DFT results

Within r2SCAN-L, CaIn2GeO6 [R3] (R3 order with 60% unlike pairs) (remark: doubtful: it includes the strain energy of another functional's geometry) is found to have a total energy minus that of the R-3 configuration in which 40% of pairs are unlike of 33.88 meV atom⁻¹.